Simulation summary

hexagonal Rb₃Sb [P6₃/mmc, no. 194], Ge dopant on a Sb site (Ge_Sb), substituted fraction x = 1/6 by DFT (PBEsol) => substitution energy 2.12 eV